Simulation summary

SiO2 on Si(001) (model 3), Si atom (bonded to 1 O at 1.66 Å and 3 Si at 2.37 to 2.61 Å; 1.4 Å from the defect's centre; 0.9 Å into the Si from the interface) at an O vacancy (charge 0; 0.4 Å into the Si from the interface) in a stack / PBEsol ΔSCF on HSE06 geometries (remark: atoms' shifts narrowly missed their lab check; one small model of the interface; the frozen core made Si's shifts 12% too large in test molecules) / XPS binding-energy shift of Si 2p from the same atom's defect-free value: -0.55 eV / Si 2p ΔBE, initial-state part (with defect minus without, same atom): -0.06 eV / ΔEB^final(Si 2p), screening term only, vs. the same atom without the defect: -0.49 eV
Si, Te–vacancy pair (Te_Si–V_Si), charge -2, atom: Si with 3 Si at 2.35 to 2.37 Å and 1 Te at 2.86 Å, 2.3 Å from the defect / r²SCAN ΔSCF (remark: such values missed their lab check; one k-point can split like atoms by about 0.3 eV; the frozen core may make Si's shifts 10 to 20% too large; less sure, as charge may have moved towards the hole) / ΔEB(Si 2p) relative to the perfect crystal: -0.99 eV / core-hole screening component of the silicon 2p XPS chemical shift vs. the defect-free crystal: -0.29 eV
nitrided 4H-SiC/SiO2 stack with (0001) and (000-1) interfaces, Si atom (bonded to 4 O at 1.60 to 1.63 Å; 4.9 Å into the amorphous SiO2 from the interface at the Si face (0001) of 4H-SiC) in a stack / PBEsol ΔSCF on HSE06 geometries (remark: atoms' shifts narrowly missed their lab check; one small model of the interface; the frozen core made Si's shifts 12% too large in test molecules; includes this model's interface dipole) / Si 2p CLS vs. mean BE inside 4H-SiC: 2.42 eV / initial-state Si 2p binding-energy shift, referenced to the average in the 4H-SiC interior: 0.84 eV / Si 2p final-state shift vs. the mean BE inside the 4H-SiC: 1.58 eV